DFT results

Crystal, Space group, Method, Theoretical band gap [eV]
AgAuMgLa, R3m, r2SCAN meta-GGA, 0.00
Al2Ga2B2Sb5P, C2, HSE06 hybrid DFT, 0.50